{"formula": "AgCs4Cu3", "sg": "Pmm2", "case": "-1% equibiaxial strain in (001)", "xc": "r2SCAN", "maximum first-shell Cs–neighbour separation r_max [Å]": 4.072, "out-of-plane strain ε_⊥ for the (001) orientation [%]": 1.290}